DFT results

Gd5Pb3C (P-6c2) was studied in PBE+U, where its formation energy from the elements equals -0.51 eV atom⁻¹.

Ga2Al3N5 (C2/m) was studied in WC (remark: doubtful: it includes the strain energy of another functional's geometry), where its formation energy from the elements equals -0.84 eV atom⁻¹.

Within DFT-r2SCAN, trigonal HfTi3Sn2 (P-3m1, No. 164) is found to have a formation energy from the elements of -0.32 eV atom⁻¹.

Within DFT-PBEsol, trigonal HfNbCSn (P-3m1, No. 164) is found to have a formation energy from the elements of -0.70 eV atom⁻¹.

tetragonal Hf2MoPt (P4/mmm, No. 123) was studied in DFT-HSE06, where its formation energy from the elements equals -0.68 eV atom⁻¹.

tetragonal Cs2GeI4 (I4/mmm, No. 139) was studied in WC (remark: doubtful: it includes the strain energy of another functional's geometry), where its formation energy from the elements equals -1.22 eV atom⁻¹.

cubic Rb2LiSbF6 (Fm-3m, No. 225) was studied in DFT-HSE06, where its formation energy from the elements equals -2.66 eV atom⁻¹.

tetragonal MgAuZn2Ge (I4mm, No. 107) was studied in PET-OMat-S (machine-learned potential), where its formation energy from the elements equals -0.19 eV atom⁻¹.

Within DFT-HSE06, KLiCd3O4 (Cm) is found to have a formation energy from the elements of -1.24 eV atom⁻¹.

Within DFT-HSE06, Zr4Co5Ag3Sn4 (P-43m) (remark: doubtful: it includes the strain energy of another functional's geometry) is found to have a formation energy from the elements of -0.28 eV atom⁻¹.

Within SG4, trigonal Ga4Al2As3Sb3 (P3m1, No. 156) is found to have a formation energy from the elements of -0.14 eV atom⁻¹.

orthorhombic Hg3STe2 (Imm2, No. 44) was studied in PET-OMat-S (machine-learned potential), where its formation energy from the elements equals -0.14 eV atom⁻¹.

Within DFT-HSE06, trigonal LaLuCu2Ni2 (P-3m1, No. 164) (remark: doubtful: it includes the strain energy of another functional's geometry) is found to have a formation energy from the elements of -0.28 eV atom⁻¹.

Within MACE-MPA-0 (machine-learned potential), rhombohedral Ta3Ru2 (R-3m, No. 166) is found to have a formation energy from the elements of 0.16 eV atom⁻¹.

Within SOGGA11, Sr2CuPd3P4 (P-4m2) (remark: doubtful: it includes the strain energy of another functional's geometry) is found to have a formation energy from the elements of -0.80 eV atom⁻¹.

Within DFT-HSE06, tetragonal Co2Ag2Ru (I4mm, No. 107) (remark: doubtful: it includes the strain energy of another functional's geometry) is found to have a formation energy from the elements of 0.19 eV atom⁻¹.

Within optB86b-vdW, monoclinic Sr2Ca3Ni2 (C2/m, No. 12) (remark: doubtful: it includes the strain energy of another functional's geometry) is found to have a formation energy from the elements of -0.05 eV atom⁻¹.

Within SCAN, triclinic KHSO3 (P-1, No. 2) (remark: doubtful: it includes the strain energy of another functional's geometry) is found to have a formation energy from the elements of -1.59 eV atom⁻¹.

Within PET-MAD-S 1.6 (machine-learned potential), HgGe3C2 (P3m1) is found to have a formation energy from the elements of 0.96 eV atom⁻¹.

Within RPA@r2SCAN, tetragonal LiZr2Mo (P4/mmm, No. 123) is found to have a formation energy from the elements of 0.15 eV atom⁻¹.

Ti4MnAu3 (P4/mmm) was studied in DFT-r2SCAN, where its formation energy from the elements equals -0.39 eV atom⁻¹.

Within DFT-HSE06, tetragonal MgPd5Hg2 (I4/mmm, No. 139) is found to have a formation energy from the elements of -0.51 eV atom⁻¹.

Within MS-B86bl, orthorhombic HfCuSi (Pnma, No. 62) (remark: doubtful: it includes the strain energy of another functional's geometry) is found to have a formation energy from the elements of -0.60 eV atom⁻¹.

rhombohedral perovskite LaAlO3 was studied in PBEsol+D3, where its formation energy from the elements equals -3.58 eV atom⁻¹. When LaAlO3 (R-3c) is measured, the formation enthalpy is -3588 kJ/mol for La2Al2O6, or -3.7185 eV/atom (298 K).

Within SevenNet-l3i5 (machine-learned potential), tetragonal Pd2HfGe2 (I4/mmm, No. 139) is found to have a formation energy from the elements of -0.49 eV atom⁻¹.

orthorhombic Nb2Al3 (Cmcm, No. 63) was studied in PET-MAD-S 1.6 (machine-learned potential), where its formation energy from the elements equals -0.32 eV atom⁻¹.

Within DFT-r2SCAN, orthorhombic Cs2PdF3I (Amm2, No. 38) is found to have a formation energy from the elements of -2.13 eV atom⁻¹.

cubic BeHg3S4 (P-43m, No. 215) was studied in DFT-r2SCAN, where its formation energy from the elements equals -0.41 eV atom⁻¹.

Within WC, monoclinic TaNb2Co2Al7 (Cm, No. 8) (remark: doubtful: it includes the strain energy of another functional's geometry) is found to have a formation energy from the elements of -0.23 eV atom⁻¹.

Within MACE-MPA-0 (machine-learned potential), orthorhombic In3Ga5Sb5As3 (Pmm2, No. 25) is found to have a formation energy from the elements of -0.18 eV atom⁻¹.

tetragonal BaPdSn3 (I4mm, No. 107) was studied in DFT-r2SCAN, where its formation energy from the elements equals -0.68 eV atom⁻¹.

Within r2SCAN+D3(BJ), W4Se5O3 (Cm) is found to have a formation energy from the elements of -1.05 eV atom⁻¹.